First-principles data

Task: estimate the HSE06 result for LiCd4As3 (space group R-3m).
Answer: computed least direct gap 0.16 eV and computed band gap with spin-orbit coupling 0.00 eV

Task: estimate the r²SCAN result for Sr2RhAg (space group Amm2).
Answer: absorption of a small sphere in water (400 to 700 nm) 23 μm²/μm³ and absorption of a small sphere in water (700 to 1350 nm) 6.5 μm²/μm³

Task: estimate the r2SCAN+rVV10 result for RbMgRuCl6 (space group P312).
Answer: nearest neighbours (Ru–Cl) 2.37 Å, nearest neighbours (Mg–Cl) 2.49 Å and nearest neighbours (Rb–Cl) 3.23 Å

Q: What does r2SCAN+rVV10 give for C6H8BaO10S2 (space group P-1)?
A: The hole mass (along a) is 5.4 m_e and the hole mass (along c) is 19 m_e.

Task: estimate the r²SCAN result for Nb4Ir5Ga (space group Pmmm).
Answer: reflectance (450 nm) 59 %, reflectance (550 nm) 57 %, reflectance (633 nm) 54 % and reflectance (650 nm) 53 %

Q: What does HSE06 give for double perovskite Na2LiAlH6?
A: The computed band gap is 3.79 eV.

Q: What does r²SCAN give for Ca2Pt5Si3 (space group Ibam)?
A: The volume is 17.8 Å³ per atom.

Q: What does r2SCAN shifted to the HSE06 gap give for cubic PbZrO3?
A: The refractive index at long wavelengths is 2.40, the electronic permittivity is 5.77, the refractive index at 589 nm is 2.51, the Abbe number is 18, the onset of direct absorption at 1 per μm is 3.50 eV and the computed onset above band gap is 0.01 eV.
When PbZrO3 (Pbam) is measured, the refractive index is 2.2 (at 589 nm, greatest principal value) and the electronic permittivity is 4.8.

Task: estimate the r²SCAN result for Ba2ZnH6 (space group Fm-3m).
Answer: energy above hull 38 meV/atom, cohesive energy 2.65 eV/atom and density 4.62 g/cm³

Task: estimate the r²SCAN result for Cu2Th3S7 (space group P63).
Answer: mean Bader charge (Cu) 0.45 e, mean Bader charge (Th) 2.35 e and mean Bader charge (S) -1.14 e

Task: estimate the r2SCAN+rVV10 result for Ni2P2Se3S3 (space group P1).
Answer: hole density of states mass 4.2 m_e, effective density of valence states at 300 K 2.2e+20 per cm³ and distance to the next valence band of its spin 0.07 eV

Q: What does r²SCAN give for DyNiSi2 (space group Cmcm)?
A: The reflectance (450 nm) is 46 %, the reflectance (550 nm) is 50 %, the reflectance (633 nm) is 48 % and the reflectance (650 nm) is 48 %.